DFT results

PBE+D3(BJ) predicts that AlBNAs (P-6m2) (remark: without LO-TO splitting) has an ω_max(Γ) of 955 cm-1.

PBE+D3(BJ) predicts that ZrHfI8 (P2) has a calculated E_g^dir of 1.874 eV.

Buckingham (force field) predicts that anatase TiO2 ([001] axis strained by +2.4%, remaining dimensions unchanged) has a wavenumber of the lowest-lying optical phonon at the Brillouin zone centre (negative if imaginary) of 221.7 cm-1.

PET-OMAD-S (machine-learned potential) gives Zn2MgO3 (P3m1) (biaxial ε_∥ = +1.5%, (0001) plane) a strain energy E_s of 3.223 meV per atom and an average in-plane stress (σ_xx + σ_yy)/2 (tensile > 0) of 2.857 GPa.

LDA predicts that NiMnP (P-62m) has a magnetization M of 0.74 μB per atom.

PBEsol gives VBe12 (I4/mmm) a DOS within ~0.4 eV of E_F of 0.230 states/eV per atom, a spin polarisation in the vicinity of the Fermi level of -0.04 % and a maximum spin magnetic moment on a single atom of 0.396 μB.

SevenNet-0 (machine-learned potential) gives SnGe2SiO8 (C2) (biaxial ε_∥ = +1.5%, (100) plane) an average volume per atom of 16.8 Å³/atom.

PBE+D3(BJ) gives Cd2SSe (Pmc2_1) a calculated bandgap of 0.80 eV.